DFT results

Within HSE06@PBE, the Cd<sub>2</sub>PI(11-20) surface (R3m, #160) (thickness t = 4.3 Å) is found to have an electron affinity χ of 3.15 eV.
Within DFT (PBEsol), the N<sub>C</sub> defect (site 2 of 2) in Si<sub>2</sub>CGe (R3m, #160) (substitution level 1/8) is found to have a substitution energy E<sub>sub</sub> of -0.24 eV.
Within DFT (PBEsol), BaCoFeAs2 (I-4m2) is found to have a mean atomic volume of 18.9 Å³ per atom.
Within SevenNet-0 (machine-learned potential), Li<sub>2</sub>AgNaS<sub>2</sub> (P-4m2, #115) is found to have a mixing energy relative to NaLiS and AgLiS in the F-43m structure of -11.23 meV atom⁻¹.
In experiments on bulk AlN (2H, P63mc), the band gap is 6.2 eV (direct). Within HSE06@PBE, the wurtzite AlN(11-20) surface (P6<sub>3</sub>mc, #186) (thickness t = 4.7 Å) is found to have a calculated E<sub>gap</sub> of 3.24 eV.
In experiments on MgCaSi2O6 (C2/c), the Debye temperature is 662 K (298 K, from elastic constants). In experiments on MgCaSi2O6 (diopside, C2/c), the Poisson's ratio is 0.26 (polycrystal, quasi-isotropic average), the longitudinal speed of sound is 7.8 km/s (mean value for mineral) and the transverse speed of sound is 4.44 km/s. MgCaSi<sub>2</sub>O<sub>6</sub> (R-3, #148) was studied in MACE-MPA-0 (machine-learned potential), where its C44 equals 34.69 GPa, its max. Γ phonon freq. (computed cell) equals 741.4 cm^-1, its Poisson's ratio (Hill) equals 0.256, its isotropic aggregate V<sub>P</sub> equals 8.471 km s⁻¹, its polycrystalline transverse sound velocity equals 4.853 km s⁻¹ and its elastic Debye temperature θ<sub>D</sub> equals 710.4 K.
Within r2SCAN meta-GGA, ordered CsPbI<sub>2.5</sub>Br<sub>0.5</sub> (I4/mmm, #139) is found to have a hole effective mass (harmonic mean over directions) of 0.158 m_e.
As measured, CoSi2 (Fm-3m) has a work function of 4.4 eV (approximate mid-value of reported values). the CaF2-type CoSi<sub>2</sub>(110) surface (thickness t = 9.4 Å) was studied in RPBE, where its work function Φ equals 4.62 eV.
The neutral V<sub>Se</sub> defect in 1T-TiSe<sub>2</sub> (P-3m1, #164) (Ti-rich limit, 27-atom supercell) was studied in r²SCAN+D3(BJ)-ATM, where its defect formation enthalpy ΔH<sub>f</sub> equals 0.33 eV.
The Sb<sub>Sn</sub> defect in Sn<sub>2</sub>TiSe<sub>6</sub> (P-3m1, #164) (substitution level 1/8) was studied in DFT-LDA (remark: doubtful: it includes the strain energy of another functional's geometry), where its substitution energy E<sub>sub</sub> equals 0.60 eV.
The neutral V<sub>N</sub> defect (next to 2 Hf, 3 Ti and 1 Zr) in ordered Hf<sub>0.25</sub>Zr<sub>0.25</sub>Ti<sub>0.5</sub>N (C2/m, #12) (32-atom host supercell, chemical potentials taken from the elemental phases) was studied in r2SCAN meta-GGA (remark: doubtful), where its defect formation enthalpy ΔH<sub>f</sub> equals 3.30 eV.
Within PET-MAD-S 1.6 (machine-learned potential), the Al<sub>Cd</sub> defect in Cd<sub>3</sub>Nb<sub>2</sub>P<sub>4</sub> (P-43m, #215) (substitution level 1/12) is found to have a substitution energy E<sub>sub</sub> of -0.80 eV.